compound  system  functional  remark  common logarithm of the net per-site reaction rate in s⁻¹ at 150 °C, competition from other reactions ignored  common logarithm of the net per-site reaction rate in s⁻¹ at 250 °C, competition from other reactions ignored  common logarithm of the net per-site reaction rate in s⁻¹ at 350 °C, competition from other reactions ignored
methylated a-SiO$_{2}$ representing SiOCH, with surface densities of 2.8 nm⁻² for Si-CH$_{3}$ and 1.4 nm⁻² for OH  reaction O-[C10H23Si]* + Ru(EtCp)2 → O-Ru(EtCp)* + [C10H23Si]EtCp (Ru(EtCp)2 = bis(ethylcyclopentadienyl)ruthenium) at a full inhibitor layer of (dimethylamino)dimethyl(octyl)silane (bound by SiMe2(nOct)(NMe2) + H* → SiC10H23* + C2H7N; 0.7 per nm²), at a gas pressure of 10 Pa, in a 1.45 nm² simulation cell  transition-state theory on HSE06-D3(BJ)//r2SCAN+rVV10  not checked against measurements; a higher saddle may lie on the way; from a constrained structure, not a true saddle; one patch of a glass that a learned potential made; the slab may have a lower form; with estimated vibrations  -41.6  -32.7  -26.8